First-principles data

Within PET-OMAD-S (machine-learned potential), AlGaIn2SbAs3 (No. 8) is found to have a shear modulus (Hill average) of 27.45 GPa, a Young's modulus (Hill average) of 70.51 GPa, a highest zone-centre vibration of the computed cell of 347.4 cm⁻¹, an energy of mixing from In2GaAlSb4 and In2GaAlAs4 in the R3m structure of -0.648 meV/atom, a Poisson's ratio (Hill average) of 0.284 and a Vickers hardness (empirical estimate) of 4.146 GPa.
Ti2TaNbO8 (Immm) was studied in MACE-MPA-0 (machine-learned potential), where its shear modulus (Hill average) equals 78.00 GPa, its Young's modulus (Hill average) equals 206.6 GPa, its highest zone-centre vibration of the computed cell equals 608.9 cm⁻¹, its energy of mixing from TiNbO4 and TiTaO4 in the Cmmm structure equals -3.734 meV/atom, its Poisson's ratio (Hill average) equals 0.324 and its longitudinal speed of sound in a polycrystal equals 7.071 km/s.
La3LuZr4O14 (R-3m) was studied in DFT (PBEsol), where its shear modulus (Hill average) equals 88.31 GPa, its Young's modulus (Hill average) equals 226.0 GPa and its highest zone-centre vibration of the computed cell equals 742.4 cm⁻¹.
Within DFT (PBEsol), SiC3 (No. 115) is found to have a shear modulus (Hill average) of 262.9 GPa, a Young's modulus (Hill average) of 606.0 GPa, a Poisson's ratio (Hill average) of 0.153, a longitudinal speed of sound in a polycrystal of 13.84 km/s, a transverse speed of sound in a polycrystal of 8.860 km/s and an elastic Debye temperature of 1452 K.
Within MACE-MPA-0 (machine-learned potential), Mo6VTiN8 (No. 164) is found to have a shear modulus (Hill average) of 172.7 GPa, a Young's modulus (Hill average) of 449.8 GPa and a highest zone-centre vibration of the computed cell of 608.1 cm⁻¹.
GaIn4As5 (No. 44) was studied in DFT (PBE), where its shear modulus (Hill average) equals 27.31 GPa, its Young's modulus (Hill average) equals 69.36 GPa, its Poisson's ratio (Hill average) equals 0.270, its Vickers hardness (empirical estimate) equals 4.124 GPa, its longitudinal speed of sound in a polycrystal equals 4.049 km/s and its transverse speed of sound in a polycrystal equals 2.273 km/s.
Within DFT (PBE), Al6As2PSb3 (P31m) is found to have a shear modulus (Hill average) of 33.13 GPa, a Young's modulus (Hill average) of 83.43 GPa, a highest zone-centre vibration of the computed cell of 389.1 cm⁻¹ and an energy of mixing from Al2AsSb and Al2PSb in the P3m1 structure of -1.119 meV/atom.
Al4Ag3CuSc8 (No. 221) was studied in SevenNet-l3i5 (machine-learned potential), where its shear modulus (Hill average) equals 20.61 GPa, its Young's modulus (Hill average) equals 56.78 GPa, its highest zone-centre vibration of the computed cell equals 229.4 cm⁻¹ and its energy of mixing from Sc2CuAl and Sc2AgAl in the Fm-3m structure equals -0.070 meV/atom.
Ga3Co2ZnHf3 (No. 174) was studied in PET-OMat-S (machine-learned potential), where its shear modulus (Hill average) equals 63.53 GPa, its Young's modulus (Hill average) equals 164.8 GPa, its highest zone-centre vibration of the computed cell equals 254.1 cm⁻¹, its Poisson's ratio (Hill average) equals 0.297, its longitudinal speed of sound in a polycrystal equals 4.515 km/s and its transverse speed of sound in a polycrystal equals 2.426 km/s.
Al4Sb3As (P-43m) was studied in PBE+D3(BJ), where its shear modulus (Hill average) equals 31.51 GPa, its Young's modulus (Hill average) equals 79.97 GPa, its highest zone-centre vibration of the computed cell equals 357.7 cm⁻¹, its energy of mixing from AlAs and AlSb in the F-43m structure equals 22.77 meV/atom, its Poisson's ratio (Hill average) equals 0.269 and its Vickers hardness (empirical estimate) equals 4.758 GPa.
Ge3CSi16 (No. 1) was studied in SevenNet-l3i5 (machine-learned potential), where its shear modulus (Hill average) equals 43.56 GPa, its Young's modulus (Hill average) equals 111.7 GPa, its highest zone-centre vibration of the computed cell equals 518.5 cm⁻¹, its energy of mixing from GeSi4 and CSi4 in the Cm structure equals 31.64 meV/atom, its Poisson's ratio (Hill average) equals 0.282 and its Vickers hardness (empirical estimate) equals 6.578 GPa.
AlInCu2O4 (No. 164) was studied in MACE-MPA-0 (machine-learned potential), where its shear modulus (Hill average) equals 42.76 GPa, its Young's modulus (Hill average) equals 115.6 GPa, its elastic constant C11 equals 172.8 GPa, its elastic constant C12 equals 81.48 GPa, its elastic constant C13 equals 87.83 GPa and its elastic constant C33 equals 378.1 GPa.
Within PET-OMat-S (machine-learned potential), SrPtZnGa (R3m) is found to have a shear modulus (Hill average) of 21.41 GPa, a Young's modulus (Hill average) of 57.47 GPa, an elastic constant C11 of 119.0 GPa, an elastic constant C12 of 73.24 GPa, an elastic constant C13 of 29.33 GPa and an elastic constant C33 of 76.69 GPa.
Within rigid-ion Morse (force field), SnZr3O8 (No. 148) is found to have a shear modulus (Hill average) of 141.9 GPa, a Young's modulus (Hill average) of 362.4 GPa, a Poisson's ratio (Hill average) of 0.277, a longitudinal speed of sound in a polycrystal of 8.576 km/s, a transverse speed of sound in a polycrystal of 4.766 km/s and an elastic Debye temperature of 699.6 K.
SnGeO4 (No. 47) was studied in DFT (PBEsol), where its shear modulus (Hill average) equals 98.18 GPa, its Young's modulus (Hill average) equals 253.8 GPa, its Poisson's ratio (Hill average) equals 0.292, its longitudinal speed of sound in a polycrystal equals 7.183 km/s, its transverse speed of sound in a polycrystal equals 3.890 km/s and its elastic Debye temperature equals 583.0 K.
CoCu (C2/m) was studied in EAM (force field), where its shear modulus (Hill average) equals 60.71 GPa, its Young's modulus (Hill average) equals 159.1 GPa, its Poisson's ratio (Hill average) equals 0.311, its longitudinal speed of sound in a polycrystal equals 4.995 km/s, its transverse speed of sound in a polycrystal equals 2.618 km/s and its elastic Debye temperature equals 386.5 K.
Within DFT-LDA, HgCdSSe (No. 156) (remark: doubtful) is found to have a shear modulus (Hill average) of 14.74 GPa, a Young's modulus (Hill average) of 41.05 GPa, an elastic constant C11 of 82.90 GPa, an elastic constant C12 of 57.03 GPa, an elastic constant C13 of 48.10 GPa and an elastic constant C33 of 97.70 GPa.
NiPdGeSi (No. 26) was studied in PET-OMat-S (machine-learned potential), where its shear modulus (Hill average) equals 52.61 GPa and its Young's modulus (Hill average) equals 140.1 GPa.
Within DFT (PBEsol), Mg2Bi3SbO12 (Cmm2) is found to have a shear modulus (Hill average) of 68.76 GPa, a Young's modulus (Hill average) of 177.5 GPa, a highest zone-centre vibration of the computed cell of 684.3 cm⁻¹, an energy of mixing from MgBi2O6 and MgSb2O6 in the P42/mnm structure of 3.049 meV/atom, a Poisson's ratio (Hill average) of 0.291 and a longitudinal speed of sound in a polycrystal of 5.640 km/s.
Within SevenNet-l3i5 (machine-learned potential), NiCo2Ti2Si4 (No. 156) is found to have a shear modulus (Hill average) of 32.65 GPa, a Young's modulus (Hill average) of 91.11 GPa, an elastic constant C11 of 199.2 GPa, an elastic constant C12 of 141.8 GPa, an elastic constant C13 of 124.3 GPa and an elastic constant C33 of 153.1 GPa.
Within DFT (PBE), Al2GaInO6 (No. 146) is found to have a shear modulus (Hill average) of 101.2 GPa, a Young's modulus (Hill average) of 258.1 GPa, a highest zone-centre vibration of the computed cell of 671.1 cm⁻¹, an energy of mixing from InAlO3 and GaAlO3 in the R3c structure of 15.06 meV/atom, a Poisson's ratio (Hill average) of 0.275 and a longitudinal speed of sound in a polycrystal of 7.662 km/s.
Within MACE-MPA-0 (machine-learned potential), NbYO4 (No. 4) is found to have a shear modulus (Hill average) of 63.27 GPa and a Young's modulus (Hill average) of 163.1 GPa.
Sn5SiGe6 (P3m1) was studied in rev-vdW-DF2, where its shear modulus (Hill average) equals 26.60 GPa, its Young's modulus (Hill average) equals 66.58 GPa, its elastic constant C11 equals 82.92 GPa, its elastic constant C12 equals 30.12 GPa and its elastic constant C13 equals 21.59 GPa.
Zn3MgCoO5 (No. 44) was studied in MACE-MPA-0 (machine-learned potential), where its shear modulus (Hill average) equals 62.62 GPa, its Young's modulus (Hill average) equals 166.3 GPa, its highest zone-centre vibration of the computed cell equals 473.3 cm⁻¹ and its energy of mixing from CoZn4O5 and CoMg4O5 in the Immm structure equals -1.935 meV/atom.